Computed values

1. NbO2 (niobium dioxide) [I4_1/a, no. 88], -2.4% uniaxial strain along [001], other dimensions held: DFT (PBEsol) strain-induced change in total energy 9.368 meV per atom, uniaxial stress σ (positive in tension) -10.53 GPa
2. Ni2GeSi [Pmm2], +0.8% uniaxial strain along [001]: DFT (PBEsol) (remark: doubtful) strain-induced change in total energy 0.545 meV per atom
3. D019 trititanium aluminide, -2.25% biaxial strain in the (0001) plane, other dimensions held: DFT (r2SCAN) strain-induced change in total energy 17.55 meV per atom, mean biaxial stress (tension positive) -7.178 GPa
4. ordered LiCl0.75Br0.25 [C2/m, no. 12], +2.4% biaxial strain in the (010) plane: DFT (PBE) strain-induced change in total energy 4.356 meV per atom, mean biaxial stress (tension positive) 1.535 GPa
5. La2Pd2ZnSn [Pc], -1.2% biaxial strain in the (100) plane: PET-OMAD-S (machine-learned potential) strain-induced change in total energy 1.708 meV per atom, mean biaxial stress (tension positive) -1.033 GPa
6. ordered HgSe0.4Te0.6 [R3m, no. 160], +2% biaxial strain in the (001) plane: SevenNet-l3i5 (machine-learned potential) strain-induced change in total energy 5.742 meV per atom, mean biaxial stress (tension positive) 1.306 GPa
7. Al7Co [P2/m, no. 10], -1.5% biaxial strain in the (001) plane: PET-OMAD-S (machine-learned potential) strain-induced change in total energy 3.647 meV per atom, mean biaxial stress (tension positive) -2.745 GPa
8. Al4CuRh [I422, no. 97], -2% uniaxial strain along [001]: PET-OMAD-S (machine-learned potential) strain-induced change in total energy 2.752 meV per atom, uniaxial stress σ (positive in tension) -3.104 GPa